Computed values

| compound | functional | remark | result |
|---|---|---|---|
| I41/amd Sn(100) on I-42m Cu2ZnGeSe4(001), fit 2 | r²SCAN+rVV10 with HSE06 band edges | this method failed a lab check: a barrier's change between two metals on one substrate | electron barrier 0.242 eV; hole barrier 0.554 eV |
| Al₄C₃ (0001) covered by In (101) | r²SCAN+rVV10 | this method failed a lab check: work of separation | work of separation 0.810 J/m² |
| KPrTe₂ (0001) with a CrB (111) overlayer | r²SCAN+rVV10 with HSE06 band edges | this method failed a lab check: a barrier's change between two metals on one substrate; 4f levels left out | electron barrier 1.77 eV; hole barrier -0.168 eV |
| P21/c NdSe2(100) on C2/m Ga2O3(100) | r²SCAN+rVV10 | - | work of separation 0.388 J/m²; shortest distance across 2.88 Å; interface dipole -0.492 eV |